First-principles data

TaFe<sub>3</sub>Ni<sub>2</sub> (space group Fmm2, #42) by SevenNet-l3i5 (machine-learned potential) (remark: doubtful: it relaxed to a cell whose proportions differ from the given one's by over 8%) => bulk modulus 211 GPa
FePtNi<sub>10</sub> (space group C2/m, #12) by HSE06 => energy of formation -0.24 eV per atom
Rb2HfF6 (space group Fm-3m) by r2SCAN => theoretical smallest direct gap 8.194 eV
MgZnGeSe2S2 (space group C2) by r2SCAN (remark: doubtful) => hole mass (harmonic mean over directions) 0.491 m_e
MoPd<sub>3</sub> (space group Pmm2, #25) by WC => density of states within about 0.2 eV of the Fermi level 1.142 states/eV per atom, mean Fermi velocity 2.987 10⁵ m/s
RbTlIn<sub>2</sub>Cl<sub>4</sub> (space group P2/m, #10) by HSE06 => theoretical band gap 2.91 eV
Co<sub>2</sub>PbGe<sub>2</sub> (space group P-3m1, #164) by HSE06 => density of states within about 0.2 eV of the Fermi level 0.413 states/eV per atom, elastic constant C11 117.8 GPa, elastic constant C12 130.6 GPa, elastic constant C13 68.64 GPa, elastic constant C33 389.6 GPa, elastic constant C44 48.45 GPa
Sr7CaAs4 (space group R3m) by r2SCAN => volume 44.1 Å³ per atom
CaMgZnAl (space group F-43m, #216), at a pressure of 1.5 GPa by MS-B86bl => volume 21.2 Å³ per atom
Ge3Si (space group Pmma), +3% biaxial strain in the (010) plane by Tersoff (force field) => energy relative to the unstrained cell 21.12 meV/atom, mean in-plane stress, positive in tension 4.886 GPa
ScInAl<sub>2</sub>N<sub>4</sub> (space group Cm, #8) by PET-OMat-S (machine-learned potential) => energy of formation -0.91 eV per atom
CoPt (space group R-3m, #166), lattice parameters set to RhPt values by PBEsol => net moment 1.06 μB per atom [experiment: unstrained CoPt (L1_0, P4/mmm): saturation moment per atom = 0.95 μB (sample only partially ordered, neutron diffraction)]
HfNb<sub>2</sub>Si<sub>2</sub>C<sub>5</sub> (space group R3m, #160) by r2SCAN => lattice constant a 3.289 Å, lattice constant c 41.69 Å, density 6.128 g/cm³, mean distance to the nearest neighbour 1.976 Å
La<sub>2</sub>Rh (space group Fm-3m, #225) by optPBE-vdW => energy of formation -0.51 eV per atom
CaSnSb<sub>2</sub>O<sub>8</sub> (space group Cmmm, #65) by MACE-MPA-0 (machine-learned potential) => bulk modulus 144 GPa
CaIn<sub>2</sub>Se<sub>4</sub> (space group I422, #97) by PBEsol => energy of formation -0.88 eV per atom
SrHfSb (space group I4/mmm, #139) by PBEsol (remark: without LO-TO splitting) => top optical phonon 162 cm⁻¹
Na<sub>2</sub>CaSnCl<sub>6</sub> (space group R3, #146) by PBEsol => lowest optical phonon at the zone centre (negative if imaginary) 68.50 cm⁻¹, mean electronic relative permittivity 3.251, long-wavelength refractive index (mean over directions) 1.803, birefringence (extraordinary less ordinary index) -0.003
ordered Mg<sub>0.6</sub>Zn<sub>0.4</sub>O (space group C2/m, #12), (010)-plane biaxial strain: +0.75% by r2SCAN (remark: without LO-TO splitting) => top optical phonon 565 cm⁻¹
Pd<sub>3</sub>PtAl<sub>8</sub> (space group Pm-3m, #221) by SCAN+rVV10 => energy of formation -0.87 eV per atom
Ti<sub>2</sub>W<sub>3</sub>C<sub>2</sub>N<sub>3</sub> (space group P-6m2, #187) by PBEsol => density of states within about 0.2 eV of the Fermi level 0.547 states/eV per atom, shear modulus (Hill average) 192.6 GPa, Young's modulus (Hill average) 485.3 GPa, elastic constant C11 603.5 GPa, elastic constant C12 202.9 GPa, elastic constant C13 164.5 GPa
NiAu<sub>2</sub>CuSn<sub>2</sub> (space group Immm, #71), at a pressure of 4 GPa by PBEsol => lowest optical phonon at the zone centre (negative if imaginary) 55.65 cm⁻¹
Cu3Zn (space group P63/mmc) by r²SCAN+SOC => volume 11.9 Å³ per atom
Ti<sub>3</sub>ReNi<sub>2</sub> (space group P4/mmm, #123) by PET-OMat-S (machine-learned potential) => volume 14.2 Å³ per atom
RbAlBr<sub>3</sub>Cl<sub>3</sub> (space group P1, #1) by r²SCAN+D3(BJ)-ATM (remark: doubtful) => hole mass (harmonic mean over directions) 6.553 m_e
Mg2ZrCu (space group I4/mmm) by r²SCAN+SOC => theoretical band gap 0.00 eV
KSeO<sub>2</sub>Br (space group P2<sub>1</sub>/m, #11) by HSE06 => energy of formation -1.12 eV per atom
K4H3F (space group I4/mmm) by r²SCAN+D3(BJ) => mean electron mass 0.79 electron masses
monoclinic NO2 (space group P21/c) by rVV10 => theoretical band gap 2.45 eV
Kr (space group Pm-3n), at 1.5 GPa by LDA => lowest optical phonon at the zone centre (negative if imaginary) 22.98 cm⁻¹
Ga<sub>2</sub>InNAs<sub>2</sub> (space group Imm2, #44) by HSEsol+SOC => volume 19.4 Å³ per atom
AuSnSb (space group P3m1, #156), at a pressure of 1.5 GPa by PET-MAD-S 1.6 (machine-learned potential) (remark: doubtful: it relaxed to a cell whose proportions differ from the given one's by over 8%) => volume 24.7 Å³ per atom